Simulation summary

We ran r²SCAN on a Zn atom (bonded to 4 O; 3.73 Å from the defect) at an O vacancy holding one H (charge +1; as H on metal; the missing O was bonded to 2 In and 1 Ga; nearest metals Ga at 1.9 Å, In at 2.1 Å, In at 2.5 Å, Ga at 3.3 Å and In at 3.7 Å) in reduced-density amorphous InGaZnO₄ (ρ = 4.75 g cm⁻³) (remark: such values missed their lab check; a learned potential made the glass) and found that its ⁶⁷Zn quadrupolar coupling constant C_Q is -21.7 MHz and its EFG asymmetry parameter η is 0.69.